Calculations on copper germanate (CuGeO3) (R-3) with r2SCAN meta-GGA yield a Cu phonon band center of 220 cm^-1, a Ge phonon band center of 297 cm^-1 and an O phonon band center of 482 cm^-1.

With r2SCAN meta-GGA, we obtain for ScSi4B18C (C2/m) (T = 300 K) a κ_lat of 14 W m-1 K-1, a lattice thermal conductivity without isotope scattering of 15 W m-1 K-1, a lattice thermal conductivity κL for 100 nm grains of 7.3 W m-1 K-1, a phononic thermal diffusivity of 6.4 mm²/s, an isochoric volumetric heat capacity of 2.20 MJ/(m³ K) and a heat-capacity-weighted relative anharmonic linewidth (% of phonon frequency) of 0.48.